{"compound": "Os2Mn2V3Ta", "space_group": "I4mm, no. 107", "method": "MS-PBEl", "remark": "doubtful: it includes the strain energy of another functional's geometry", "ΔH_mix relative to Ta2MnOs (P4/mmm) and V2MnOs (P4/mmm) [meV atom⁻¹]": 28.29}